Compound & System & Functional & Net spin on the atom (in its Voronoi cell) [electrons] & Net s spin on the atom (in its PAW sphere) [electrons] & Net p spin on the atom (in its PAW sphere) [electrons] & Net d spin on the atom (in its PAW sphere) [electrons] \\
\hline
4H-carborundum & scandium–carbon defect pair ($\mathrm{Sc_{Si}}$–$\mathrm{C_{i}}$), 4H polytype, charge 0, spin 1/2, on the quasi-cubic site of Si, about Cs symmetry, nucleus: Si with 4 C at 1.83 to 1.95 Å, 4.6 Å from the atom with the most spin & HSE06 & 0.010 & 0.002 & 0.004 & 0.003 \\